Relaxed structures from a DFT study of these cases:
- a 2-atom Rh cluster on bare monoclinic WO3(001)
- a single Rh adatom on bare monoclinic WO3(001)
- a 3-atom Rh cluster on bare monoclinic WO3(001)
- a 4-atom Rh cluster on bare monoclinic WO3(001)
- a 5-atom Rh cluster on bare monoclinic WO3(001)
- a 6-atom Rh cluster on bare monoclinic WO3(001)

They can include metastable forms and reference structures, such as a clean host or a free molecule. Learned potentials proposed many of the starting structures, and made any amorphous part.

A slab (O96Rh5W32, net moment 5 μB), relaxed in r2SCAN+rVV10 with the first 64 atoms held:
133
Lattice="10.4162 0 0 -0.0416 10.4161 0 0 0 34.3" pbc="T T F"
O 4.424 1.112 2
O 9.318 1.441 2.007
O 9.612 6.32 2
O 4.089 6.649 2.007
W 4.149 1.048 3.661
W 9.276 1.123 3.662
O 8.126 4.812 3.746
O 2.88 4.854 3.699
W 4.048 6.331 3.662
W 9.336 6.256 3.661
O 2.897 10.02 3.746
O 8.067 10.062 3.699
O 2.665 2.281 3.782
O 5.56 5.126 3.781
O 7.852 7.489 3.782
O 0.332 10.335 3.781
O 7.857 2.3 4.171
O 0.109 2.528 4.24
O 5.28 2.56 4.194
O 0.368 5.108 4.168
O 2.628 7.508 4.171
O 5.297 7.736 4.24
O 0.051 7.768 4.194
O 5.555 10.316 4.168
W 1.564 3.659 4.407
W 6.673 3.763 4.408
W 6.751 8.867 4.407
W 1.444 8.971 4.408
O 9.296 0.739 5.964
O 3.805 1.02 5.976
O 4.067 5.947 5.964
O 8.992 6.228 5.976
O 1.916 3.687 6.095
O 6.723 4.072 6.104
O 7.103 8.895 6.095
O 1.494 9.28 6.104
W 4.214 0.994 7.665
W 9.344 1.102 7.664
O 0.459 2.131 7.727
O 5.624 2.179 7.666
O 8.207 2.538 7.728
O 0.05 4.708 7.725
W 9.402 6.202 7.665
W 4.115 6.31 7.664
O 5.646 7.339 7.727
O 0.395 7.387 7.666
O 2.978 7.746 7.728
O 5.237 9.916 7.725
O 3.039 2.491 8.233
O 5.211 4.751 8.222
O 2.626 5.152 8.223
O 8.226 7.699 8.233
O -0.018 9.959 8.222
O 7.813 10.36 8.223
W 1.601 3.622 8.293
W 6.707 3.694 8.293
O 7.883 5.107 8.284
W 6.788 8.83 8.293
W 1.478 8.902 8.293
O 2.654 10.315 8.284
O 4.554 1.029 9.857
O 9.432 1.367 9.868
O 9.741 6.237 9.857
O 4.203 6.575 9.868
O 6.726 3.252 9.98
O 1.225 3.594 9.997
O 1.505 8.47 9.985
O 6.406 8.805 9.989
W 9.478 0.918 11.545
W 9.324 6.182 11.544
W 4.162 0.974 11.553
O 3.075 4.726 11.586
O 8.329 4.652 11.572
O 5.764 5.098 11.624
W 4.256 6.132 11.556
O 7.917 7.34 11.624
O 3.104 9.88 11.623
O 8.286 9.915 11.588
O 0.537 10.312 11.611
O 2.745 2.134 11.653
O 7.963 2.077 12.082
O 0.128 2.466 12.139
O 5.295 2.503 12.142
O 0.501 5.137 12.124
O 2.742 7.317 12.121
O 0.062 7.698 12.133
O 5.709 10.364 12.095
W 6.824 3.496 12.169
W 1.54 3.628 12.176
O 5.32 7.677 12.156
W 1.577 8.714 12.171
W 6.733 8.841 12.199
O 9.491 0.656 13.732
O 4.273 5.839 13.691
O 8.964 6.065 13.701
O 3.928 0.85 13.783
O 1.903 3.555 13.889
O 6.945 3.84 13.881
O 7.102 8.829 13.892
O 1.598 9.13 13.879
W 9.452 0.91 15.435
W 9.322 6.121 15.384
W 4.232 6.22 15.386
W 4.173 0.998 15.482
O 2.724 7.322 15.465
O 0.048 7.605 15.534
O 5.387 2.4 15.571
O 0.415 5.036 15.636
O 5.386 7.705 15.585
O 0.187 2.37 15.748
O 8.026 2.08 15.816
O 3.102 4.757 15.922
O 5.702 5.076 15.9
O 8.247 9.956 16.023
O 2.84 2.105 16.108
W 6.851 3.52 16.126
W 1.569 3.59 16.116
O 8.332 4.703 16.113
O 7.967 7.254 16.112
W 1.483 8.706 16.053
O 3.037 9.913 16.098
O 0.357 10.219 16.117
O 5.561 10.259 16.129
W 6.893 8.756 16.411
Rh 4.407 8.831 17.308
O 1.487 3.804 17.837
O 1.51 8.296 17.752
O 6.631 3.416 17.851
Rh 3.199 5.43 18.003
Rh 5.542 5.408 18.106
O 7.183 8.85 18.157
Rh 3.169 7.572 18.915
Rh 5.701 7.572 18.922

A slab (O96Rh5W32, net moment 7.1 μB), relaxed in r2SCAN+rVV10 with the first 64 atoms held:
133
Lattice="10.4162 0 0 -0.0416 10.4161 0 0 0 34.3" pbc="T T F"
O 4.424 1.112 2
O 9.318 1.441 2.007
O 9.612 6.32 2
O 4.089 6.649 2.007
W 4.149 1.048 3.661
W 9.276 1.123 3.662
O 8.126 4.812 3.746
O 2.88 4.854 3.699
W 4.048 6.331 3.662
W 9.336 6.256 3.661
O 2.897 10.02 3.746
O 8.067 10.062 3.699
O 2.665 2.281 3.782
O 5.56 5.126 3.781
O 7.852 7.489 3.782
O 0.332 10.335 3.781
O 7.857 2.3 4.171
O 0.109 2.528 4.24
O 5.28 2.56 4.194
O 0.368 5.108 4.168
O 2.628 7.508 4.171
O 5.297 7.736 4.24
O 0.051 7.768 4.194
O 5.555 10.316 4.168
W 1.564 3.659 4.407
W 6.673 3.763 4.408
W 6.751 8.867 4.407
W 1.444 8.971 4.408
O 9.296 0.739 5.964
O 3.805 1.02 5.976
O 4.067 5.947 5.964
O 8.992 6.228 5.976
O 1.916 3.687 6.095
O 6.723 4.072 6.104
O 7.103 8.895 6.095
O 1.494 9.28 6.104
W 4.214 0.994 7.665
W 9.344 1.102 7.664
O 0.459 2.131 7.727
O 5.624 2.179 7.666
O 8.207 2.538 7.728
O 0.05 4.708 7.725
W 9.402 6.202 7.665
W 4.115 6.31 7.664
O 5.646 7.339 7.727
O 0.395 7.387 7.666
O 2.978 7.746 7.728
O 5.237 9.916 7.725
O 3.039 2.491 8.233
O 5.211 4.751 8.222
O 2.626 5.152 8.223
O 8.226 7.699 8.233
O -0.018 9.959 8.222
O 7.813 10.36 8.223
W 1.601 3.622 8.293
W 6.707 3.694 8.293
O 7.883 5.107 8.284
W 6.788 8.83 8.293
W 1.478 8.902 8.293
O 2.654 10.315 8.284
O 4.554 1.029 9.857
O 9.432 1.367 9.868
O 9.741 6.237 9.857
O 4.203 6.575 9.868
O 6.726 3.266 9.984
O 1.187 3.597 9.987
O 1.491 8.477 9.985
O 6.394 8.807 9.993
W 9.454 0.918 11.545
W 4.13 0.989 11.545
O 3.047 4.72 11.528
W 9.322 6.194 11.546
O 2.719 2.149 11.581
O 8.321 4.664 11.615
W 4.225 6.117 11.556
O 7.91 7.343 11.603
O 3.081 9.887 11.603
O 8.262 9.92 11.552
O 0.519 10.315 11.65
O 5.747 5.091 11.663
O 7.95 2.073 12.07
O 0.104 2.464 12.149
O 5.288 2.499 12.146
O 0.491 5.145 12.13
O 2.731 7.326 12.086
O 0.054 7.707 12.133
O 5.675 10.348 12.131
W 6.816 3.499 12.185
W 1.513 3.624 12.161
O 5.325 7.661 12.186
W 1.57 8.723 12.183
W 6.715 8.84 12.177
O 4.12 5.8 13.65
O 3.76 0.941 13.696
O 8.993 6.136 13.74
O 9.431 0.636 13.763
O 1.894 3.535 13.863
O 6.972 3.795 13.907
O 7.197 8.834 13.858
O 1.622 9.094 13.9
O 5.717 7.336 15.296
W 4.135 0.927 15.377
W 9.404 6.142 15.415
W 4.267 6.154 15.352
W 9.442 0.844 15.474
O 5.615 2.08 15.577
O 0.394 7.328 15.551
O 3.068 7.583 15.596
O 5.331 9.929 15.557
O 0.14 4.724 15.684
O 0.431 2.074 15.776
O 5.415 4.724 15.801
O 2.788 4.994 15.848
O 8.261 2.275 15.91
O 7.977 10.15 16.046
O 3.079 2.329 16.066
W 6.784 3.449 16.127
W 1.593 3.509 16.132
W 1.625 8.72 16.11
W 6.718 8.767 16.103
O 0.142 9.93 16.122
O 2.818 10.188 16.13
O 8.041 4.977 16.212
O 8.275 7.501 16.228
Rh 7.149 6.315 17.617
O 1.689 8.326 17.82
O 6.305 8.93 17.827
O 6.494 3.35 17.863
O 1.526 3.688 17.858
Rh 3.316 5.22 17.908
Rh 5.071 7.311 18.289
Rh 5.552 4.914 18.921
Rh 2.888 7.29 19.153

A slab (O96Rh5W32, net moment 3.1 μB), relaxed in r2SCAN+rVV10 with the first 64 atoms held:
133
Lattice="10.4162 0 0 -0.0416 10.4161 0 0 0 34.3" pbc="T T F"
O 4.424 1.112 2
O 9.318 1.441 2.007
O 9.612 6.32 2
O 4.089 6.649 2.007
W 4.149 1.048 3.661
W 9.276 1.123 3.662
O 8.126 4.812 3.746
O 2.88 4.854 3.699
W 4.048 6.331 3.662
W 9.336 6.256 3.661
O 2.897 10.02 3.746
O 8.067 10.062 3.699
O 2.665 2.281 3.782
O 5.56 5.126 3.781
O 7.852 7.489 3.782
O 0.332 10.335 3.781
O 7.857 2.3 4.171
O 0.109 2.528 4.24
O 5.28 2.56 4.194
O 0.368 5.108 4.168
O 2.628 7.508 4.171
O 5.297 7.736 4.24
O 0.051 7.768 4.194
O 5.555 10.316 4.168
W 1.564 3.659 4.407
W 6.673 3.763 4.408
W 6.751 8.867 4.407
W 1.444 8.971 4.408
O 9.296 0.739 5.964
O 3.805 1.02 5.976
O 4.067 5.947 5.964
O 8.992 6.228 5.976
O 1.916 3.687 6.095
O 6.723 4.072 6.104
O 7.103 8.895 6.095
O 1.494 9.28 6.104
W 4.214 0.994 7.665
W 9.344 1.102 7.664
O 0.459 2.131 7.727
O 5.624 2.179 7.666
O 8.207 2.538 7.728
O 0.05 4.708 7.725
W 9.402 6.202 7.665
W 4.115 6.31 7.664
O 5.646 7.339 7.727
O 0.395 7.387 7.666
O 2.978 7.746 7.728
O 5.237 9.916 7.725
O 3.039 2.491 8.233
O 5.211 4.751 8.222
O 2.626 5.152 8.223
O 8.226 7.699 8.233
O -0.018 9.959 8.222
O 7.813 10.36 8.223
W 1.601 3.622 8.293
W 6.707 3.694 8.293
O 7.883 5.107 8.284
W 6.788 8.83 8.293
W 1.478 8.902 8.293
O 2.654 10.315 8.284
O 4.554 1.029 9.857
O 9.432 1.367 9.868
O 9.741 6.237 9.857
O 4.203 6.575 9.868
O 6.721 3.255 9.983
O 1.177 3.592 9.985
O 1.492 8.479 9.986
O 6.388 8.807 9.994
W 9.453 0.909 11.543
W 4.121 0.988 11.541
O 3.028 4.717 11.496
W 9.315 6.189 11.542
O 8.258 9.916 11.525
O 2.71 2.145 11.573
O 8.314 4.662 11.583
O 5.737 5.082 11.649
W 4.213 6.103 11.559
O 7.909 7.349 11.59
O 3.077 9.884 11.608
O 0.52 10.309 11.649
O 7.947 2.064 12.055
O 5.28 2.491 12.143
O 0.477 5.139 12.138
O 2.734 7.328 12.093
O 0.058 7.703 12.137
O 5.667 10.344 12.121
O 0.104 2.454 12.168
W 6.81 3.49 12.151
W 1.508 3.622 12.161
O 5.336 7.652 12.186
W 1.568 8.72 12.191
W 6.71 8.839 12.159
O 4.078 5.746 13.647
O 9.401 0.59 13.745
O 3.745 0.942 13.701
O 8.952 6.152 13.705
O 7.209 8.875 13.85
O 1.93 3.546 13.854
O 6.98 3.803 13.866
O 1.62 9.1 13.914
O 5.448 7.624 15.024
W 4.263 6.201 15.343
W 9.378 0.847 15.45
W 4.096 1.089 15.383
W 9.306 6.139 15.39
O 5.305 2.462 15.502
O 0.375 5.005 15.543
O 2.779 7.367 15.562
O 0.113 2.332 15.704
O 5.704 5.053 15.736
O 0.087 7.569 15.688
O 5.543 10.306 15.709
O 7.959 2.052 15.807
O 3.039 4.749 15.996
W 6.722 8.686 15.997
O 2.746 2.105 16.105
W 1.478 3.575 16.118
W 6.822 3.555 16.057
O 8.325 4.699 16.103
O 7.918 7.238 16.089
W 1.53 8.706 16.101
O 8.173 9.92 16.076
O 0.342 10.185 16.099
O 3.08 9.97 16.179
Rh 4.659 9.312 17.28
O 6.524 3.494 17.789
O 1.306 3.761 17.81
Rh 3.452 5.499 17.845
Rh 5.449 6.964 17.831
O 1.644 8.396 17.834
O 6.548 8.714 17.905
Rh 3.333 7.78 18.818
Rh 5.501 4.817 18.996

A slab (O96Rh5W32, net moment 1 μB), relaxed in r2SCAN+rVV10 with the first 64 atoms held:
133
Lattice="10.4162 0 0 -0.0416 10.4161 0 0 0 34.3" pbc="T T F"
O 4.424 1.112 2
O 9.318 1.441 2.007
O 9.612 6.32 2
O 4.089 6.649 2.007
W 4.149 1.048 3.661
W 9.276 1.123 3.662
O 8.126 4.812 3.746
O 2.88 4.854 3.699
W 4.048 6.331 3.662
W 9.336 6.256 3.661
O 2.897 10.02 3.746
O 8.067 10.062 3.699
O 2.665 2.281 3.782
O 5.56 5.126 3.781
O 7.852 7.489 3.782
O 0.332 10.335 3.781
O 7.857 2.3 4.171
O 0.109 2.528 4.24
O 5.28 2.56 4.194
O 0.368 5.108 4.168
O 2.628 7.508 4.171
O 5.297 7.736 4.24
O 0.051 7.768 4.194
O 5.555 10.316 4.168
W 1.564 3.659 4.407
W 6.673 3.763 4.408
W 6.751 8.867 4.407
W 1.444 8.971 4.408
O 9.296 0.739 5.964
O 3.805 1.02 5.976
O 4.067 5.947 5.964
O 8.992 6.228 5.976
O 1.916 3.687 6.095
O 6.723 4.072 6.104
O 7.103 8.895 6.095
O 1.494 9.28 6.104
W 4.214 0.994 7.665
W 9.344 1.102 7.664
O 0.459 2.131 7.727
O 5.624 2.179 7.666
O 8.207 2.538 7.728
O 0.05 4.708 7.725
W 9.402 6.202 7.665
W 4.115 6.31 7.664
O 5.646 7.339 7.727
O 0.395 7.387 7.666
O 2.978 7.746 7.728
O 5.237 9.916 7.725
O 3.039 2.491 8.233
O 5.211 4.751 8.222
O 2.626 5.152 8.223
O 8.226 7.699 8.233
O -0.018 9.959 8.222
O 7.813 10.36 8.223
W 1.601 3.622 8.293
W 6.707 3.694 8.293
O 7.883 5.107 8.284
W 6.788 8.83 8.293
W 1.478 8.902 8.293
O 2.654 10.315 8.284
O 4.554 1.029 9.857
O 9.432 1.367 9.868
O 9.741 6.237 9.857
O 4.203 6.575 9.868
O 6.741 3.269 9.982
O 1.201 3.588 9.99
O 1.511 8.483 9.986
O 6.397 8.797 9.993
W 9.451 0.915 11.546
O 3.067 4.716 11.548
W 4.152 1.006 11.55
O 2.721 2.146 11.611
O 8.33 4.674 11.632
W 4.226 6.117 11.55
W 9.339 6.207 11.55
O 7.912 7.345 11.621
O 3.096 9.895 11.638
O 8.268 9.915 11.553
O 5.757 5.108 11.655
O 0.525 10.324 11.654
O 7.959 2.081 12.084
O 5.295 2.516 12.1
O 0.512 5.147 12.098
O 2.742 7.319 12.105
O 0.068 7.719 12.098
O 5.699 10.355 12.097
O 0.11 2.463 12.171
W 6.829 3.517 12.182
W 1.515 3.619 12.173
O 5.318 7.669 12.188
W 1.59 8.734 12.18
W 6.712 8.834 12.177
O 3.9 0.974 13.713
O 4.174 5.779 13.69
O 9.093 6.156 13.724
O 9.407 0.597 13.76
O 1.893 3.579 13.88
O 6.915 3.808 13.902
O 7.139 8.84 13.879
O 1.613 9.078 13.901
W 4.205 0.965 15.411
W 4.236 6.16 15.377
W 9.389 6.164 15.424
W 9.455 0.841 15.465
O 5.701 7.292 15.48
O 3.102 7.612 15.589
O 0.48 2.046 15.72
O 5.691 2.094 15.692
O 0.444 7.308 15.67
O 5.355 9.941 15.672
O 0.14 4.711 15.75
O 8.337 2.324 15.871
O 5.386 4.709 15.928
O 3.116 2.382 16.033
O 2.743 5.061 15.951
W 1.578 3.508 16.129
O 8.043 4.995 16.075
O 8.289 7.551 16.056
W 6.792 8.749 16.093
W 1.637 8.751 16.109
O 0.145 9.921 16.116
O 2.817 10.241 16.055
O 7.986 10.207 16.124
W 6.901 3.495 16.169
O 1.799 8.453 17.828
O 6.413 8.564 17.797
O 6.739 3.437 17.921
O 1.472 3.543 17.893
Rh 5.229 5.021 18.027
Rh 2.877 5.159 18.079
Rh 5.365 7.208 18.933
Rh 3.004 7.311 19.02
Rh 4.144 5.482 20.247

A slab (O96Rh5W32, net moment 1 μB), relaxed in r2SCAN+rVV10 with the first 64 atoms held:
133
Lattice="10.4162 0 0 -0.0416 10.4161 0 0 0 34.3" pbc="T T F"
O 4.424 1.112 2
O 9.318 1.441 2.007
O 9.612 6.32 2
O 4.089 6.649 2.007
W 4.149 1.048 3.661
W 9.276 1.123 3.662
O 8.126 4.812 3.746
O 2.88 4.854 3.699
W 4.048 6.331 3.662
W 9.336 6.256 3.661
O 2.897 10.02 3.746
O 8.067 10.062 3.699
O 2.665 2.281 3.782
O 5.56 5.126 3.781
O 7.852 7.489 3.782
O 0.332 10.335 3.781
O 7.857 2.3 4.171
O 0.109 2.528 4.24
O 5.28 2.56 4.194
O 0.368 5.108 4.168
O 2.628 7.508 4.171
O 5.297 7.736 4.24
O 0.051 7.768 4.194
O 5.555 10.316 4.168
W 1.564 3.659 4.407
W 6.673 3.763 4.408
W 6.751 8.867 4.407
W 1.444 8.971 4.408
O 9.296 0.739 5.964
O 3.805 1.02 5.976
O 4.067 5.947 5.964
O 8.992 6.228 5.976
O 1.916 3.687 6.095
O 6.723 4.072 6.104
O 7.103 8.895 6.095
O 1.494 9.28 6.104
W 4.214 0.994 7.665
W 9.344 1.102 7.664
O 0.459 2.131 7.727
O 5.624 2.179 7.666
O 8.207 2.538 7.728
O 0.05 4.708 7.725
W 9.402 6.202 7.665
W 4.115 6.31 7.664
O 5.646 7.339 7.727
O 0.395 7.387 7.666
O 2.978 7.746 7.728
O 5.237 9.916 7.725
O 3.039 2.491 8.233
O 5.211 4.751 8.222
O 2.626 5.152 8.223
O 8.226 7.699 8.233
O -0.018 9.959 8.222
O 7.813 10.36 8.223
W 1.601 3.622 8.293
W 6.707 3.694 8.293
O 7.883 5.107 8.284
W 6.788 8.83 8.293
W 1.478 8.902 8.293
O 2.654 10.315 8.284
O 4.554 1.029 9.857
O 9.432 1.367 9.868
O 9.741 6.237 9.857
O 4.203 6.575 9.868
O 6.751 3.275 9.986
O 1.206 3.595 9.995
O 1.531 8.485 9.983
O 6.384 8.809 9.99
W 9.467 0.903 11.547
W 4.149 1.013 11.546
O 3.078 4.709 11.549
W 4.232 6.116 11.548
O 8.263 9.92 11.547
O 2.709 2.131 11.6
O 5.763 5.114 11.645
W 9.332 6.23 11.554
O 7.899 7.358 11.594
O 0.54 10.324 11.636
O 8.329 4.689 11.678
O 3.11 9.888 11.665
O 7.962 2.091 12.102
O 5.282 2.521 12.068
O 0.514 5.149 12.114
O 2.736 7.296 12.113
O 0.074 7.739 12.061
O 5.695 10.372 12.098
O 0.115 2.468 12.177
W 6.826 3.511 12.176
W 1.516 3.627 12.165
O 5.301 7.679 12.164
W 1.609 8.728 12.191
W 6.696 8.844 12.165
O 9.442 0.558 13.708
O 4.215 5.794 13.723
O 9.13 6.291 13.688
O 3.908 1.008 13.758
O 1.968 3.569 13.863
O 6.811 3.788 13.905
O 7.077 8.836 13.87
O 1.633 9.05 13.913
W 9.458 0.878 15.405
W 4.225 6.1 15.422
W 9.379 6.122 15.398
W 4.157 1.005 15.461
O 0.174 2.375 15.543
O 0.478 5.052 15.462
O 5.303 7.627 15.641
O 2.769 7.309 15.738
O 8.011 2.041 15.752
O 5.346 2.418 15.84
O 8.345 4.661 15.819
O 0.098 7.654 15.793
O 5.604 10.274 15.754
O 7.858 7.238 15.898
W 1.579 3.579 16.042
O 5.665 5.057 16.048
O 8.268 9.916 16.049
O 2.775 2.112 16.111
W 6.846 3.523 16.127
O 3.077 4.764 16.081
W 6.732 8.817 16.108
O 3.088 9.968 16.102
O 0.42 10.255 16.087
W 1.653 8.774 16.189
O 1.133 3.738 17.734
O 7.033 3.512 17.873
Rh 10.3 7.236 17.923
O 1.6 8.537 17.935
O 6.608 8.714 17.869
Rh 7.943 7.042 18.024
Rh 0.078 5.061 18.867
Rh 8.142 4.89 18.969
Rh 9.242 6.769 20.16

A slab (O96Rh5W32, net moment 4.6 μB), relaxed in r2SCAN+rVV10 with the first 64 atoms held:
133
Lattice="10.4162 0 0 -0.0416 10.4161 0 0 0 34.3" pbc="T T F"
O 4.424 1.112 2
O 9.318 1.441 2.007
O 9.612 6.32 2
O 4.089 6.649 2.007
W 4.149 1.048 3.661
W 9.276 1.123 3.662
O 8.126 4.812 3.746
O 2.88 4.854 3.699
W 4.048 6.331 3.662
W 9.336 6.256 3.661
O 2.897 10.02 3.746
O 8.067 10.062 3.699
O 2.665 2.281 3.782
O 5.56 5.126 3.781
O 7.852 7.489 3.782
O 0.332 10.335 3.781
O 7.857 2.3 4.171
O 0.109 2.528 4.24
O 5.28 2.56 4.194
O 0.368 5.108 4.168
O 2.628 7.508 4.171
O 5.297 7.736 4.24
O 0.051 7.768 4.194
O 5.555 10.316 4.168
W 1.564 3.659 4.407
W 6.673 3.763 4.408
W 6.751 8.867 4.407
W 1.444 8.971 4.408
O 9.296 0.739 5.964
O 3.805 1.02 5.976
O 4.067 5.947 5.964
O 8.992 6.228 5.976
O 1.916 3.687 6.095
O 6.723 4.072 6.104
O 7.103 8.895 6.095
O 1.494 9.28 6.104
W 4.214 0.994 7.665
W 9.344 1.102 7.664
O 0.459 2.131 7.727
O 5.624 2.179 7.666
O 8.207 2.538 7.728
O 0.05 4.708 7.725
W 9.402 6.202 7.665
W 4.115 6.31 7.664
O 5.646 7.339 7.727
O 0.395 7.387 7.666
O 2.978 7.746 7.728
O 5.237 9.916 7.725
O 3.039 2.491 8.233
O 5.211 4.751 8.222
O 2.626 5.152 8.223
O 8.226 7.699 8.233
O -0.018 9.959 8.222
O 7.813 10.36 8.223
W 1.601 3.622 8.293
W 6.707 3.694 8.293
O 7.883 5.107 8.284
W 6.788 8.83 8.293
W 1.478 8.902 8.293
O 2.654 10.315 8.284
O 4.554 1.029 9.857
O 9.432 1.367 9.868
O 9.741 6.237 9.857
O 4.203 6.575 9.868
O 6.733 3.26 9.986
O 1.238 3.594 10.005
O 1.512 8.479 9.992
O 6.423 8.804 9.997
W 4.213 0.995 11.557
W 9.47 0.99 11.554
O 3.052 4.744 11.635
O 8.301 4.677 11.615
O 5.713 5.067 11.648
W 4.25 6.205 11.564
W 9.378 6.202 11.55
O 8.262 9.942 11.648
O 0.483 10.279 11.64
O 2.742 2.129 11.679
O 7.921 7.341 11.66
O 3.075 9.903 11.672
O 7.958 2.091 12.098
O 0.143 2.449 12.135
O 5.308 2.48 12.131
O 0.459 5.093 12.135
O 2.736 7.324 12.126
O 0.08 7.676 12.128
O 5.664 10.313 12.109
W 1.601 3.628 12.172
W 6.832 3.557 12.166
O 5.339 7.655 12.157
W 1.59 8.771 12.167
W 6.797 8.841 12.215
O 4.272 5.83 13.719
O 8.944 6.083 13.727
O 9.507 0.671 13.772
O 3.922 0.875 13.812
O 1.895 3.543 13.917
O 6.91 3.852 13.906
O 7.104 8.828 13.932
O 1.573 9.125 13.907
W 9.316 6.126 15.396
W 4.22 6.229 15.398
W 9.446 0.927 15.461
W 4.159 1.013 15.501
O 2.699 7.309 15.457
O 5.345 2.433 15.61
O 0.43 5.063 15.593
O 0.012 7.627 15.587
O 5.356 7.728 15.576
O 7.988 2.084 15.782
O 0.146 2.404 15.802
O 3.135 4.736 15.93
O 5.726 5.134 15.939
W 1.473 8.724 16.028
O 2.789 2.084 16.111
W 6.844 3.542 16.098
W 1.563 3.607 16.078
O 8.351 4.694 16.126
O 7.928 7.239 16.118
O 3.039 9.911 16.098
O 8.261 9.965 16.053
O 0.378 10.254 16.13
O 5.574 10.278 16.109
W 6.892 8.762 16.384
Rh 4.426 8.851 17.291
O 1.542 8.309 17.733
O 6.634 3.428 17.829
O 1.489 3.867 17.8
Rh 3.192 5.44 18.007
O 7.18 8.859 18.137
Rh 5.54 5.388 18.157
Rh 3.176 7.599 18.892
Rh 5.716 7.578 18.905

A slab (O96Rh5W32, net moment 6.6 μB), relaxed in r2SCAN+rVV10 with the first 64 atoms held:
133
Lattice="10.4162 0 0 -0.0416 10.4161 0 0 0 34.3" pbc="T T F"
O 4.424 1.112 2
O 9.318 1.441 2.007
O 9.612 6.32 2
O 4.089 6.649 2.007
W 4.149 1.048 3.661
W 9.276 1.123 3.662
O 8.126 4.812 3.746
O 2.88 4.854 3.699
W 4.048 6.331 3.662
W 9.336 6.256 3.661
O 2.897 10.02 3.746
O 8.067 10.062 3.699
O 2.665 2.281 3.782
O 5.56 5.126 3.781
O 7.852 7.489 3.782
O 0.332 10.335 3.781
O 7.857 2.3 4.171
O 0.109 2.528 4.24
O 5.28 2.56 4.194
O 0.368 5.108 4.168
O 2.628 7.508 4.171
O 5.297 7.736 4.24
O 0.051 7.768 4.194
O 5.555 10.316 4.168
W 1.564 3.659 4.407
W 6.673 3.763 4.408
W 6.751 8.867 4.407
W 1.444 8.971 4.408
O 9.296 0.739 5.964
O 3.805 1.02 5.976
O 4.067 5.947 5.964
O 8.992 6.228 5.976
O 1.916 3.687 6.095
O 6.723 4.072 6.104
O 7.103 8.895 6.095
O 1.494 9.28 6.104
W 4.214 0.994 7.665
W 9.344 1.102 7.664
O 0.459 2.131 7.727
O 5.624 2.179 7.666
O 8.207 2.538 7.728
O 0.05 4.708 7.725
W 9.402 6.202 7.665
W 4.115 6.31 7.664
O 5.646 7.339 7.727
O 0.395 7.387 7.666
O 2.978 7.746 7.728
O 5.237 9.916 7.725
O 3.039 2.491 8.233
O 5.211 4.751 8.222
O 2.626 5.152 8.223
O 8.226 7.699 8.233
O -0.018 9.959 8.222
O 7.813 10.36 8.223
W 1.601 3.622 8.293
W 6.707 3.694 8.293
O 7.883 5.107 8.284
W 6.788 8.83 8.293
W 1.478 8.902 8.293
O 2.654 10.315 8.284
O 4.554 1.029 9.857
O 9.432 1.367 9.868
O 9.741 6.237 9.857
O 4.203 6.575 9.868
O 6.732 3.285 9.995
O 1.202 3.594 9.996
O 1.499 8.495 9.995
O 6.408 8.805 10.001
W 4.191 1.015 11.551
W 9.443 0.988 11.552
O 2.72 2.138 11.611
O 3.024 4.736 11.566
W 4.215 6.19 11.563
W 9.379 6.221 11.552
O 7.908 7.337 11.634
O 8.241 9.938 11.599
O 8.295 4.69 11.665
O 5.695 5.066 11.71
O 3.062 9.909 11.664
O 0.467 10.288 11.686
O 7.937 2.083 12.07
O 0.117 2.447 12.144
O 5.302 2.482 12.131
O 0.452 5.101 12.139
O 2.716 7.33 12.082
O 0.07 7.691 12.119
O 5.642 10.305 12.137
W 1.574 3.623 12.155
W 6.831 3.563 12.182
O 5.331 7.645 12.182
W 1.587 8.786 12.176
W 6.773 8.837 12.178
O 3.783 0.971 13.736
O 4.066 5.804 13.673
O 9.404 0.666 13.801
O 8.991 6.166 13.762
O 1.898 3.521 13.886
O 6.954 3.788 13.938
O 7.188 8.834 13.892
O 1.603 9.09 13.927
O 5.724 7.297 15.276
W 4.157 0.913 15.404
W 9.429 6.123 15.418
W 4.25 6.167 15.355
W 9.415 0.853 15.501
O 5.29 9.877 15.545
O 0.09 4.659 15.613
O 0.431 7.275 15.59
O 3.095 7.639 15.594
O 5.653 2.033 15.668
O 0.45 2.037 15.834
O 5.364 4.697 15.781
O 8.29 2.343 15.908
O 2.724 5.048 15.86
O 3.117 2.364 16.079
W 1.616 3.487 16.093
W 6.779 3.473 16.094
W 1.624 8.746 16.079
W 6.723 8.74 16.078
O 0.105 9.898 16.101
O 7.937 10.196 16.055
O 8.009 5.046 16.235
O 8.326 7.554 16.206
O 2.787 10.229 16.152
Rh 7.176 6.434 17.575
O 6.51 3.449 17.842
O 1.522 3.732 17.81
O 1.682 8.356 17.795
O 6.323 8.985 17.812
Rh 3.324 5.295 17.89
Rh 5.062 7.413 18.267
Rh 5.584 5.024 18.875
Rh 2.885 7.36 19.14
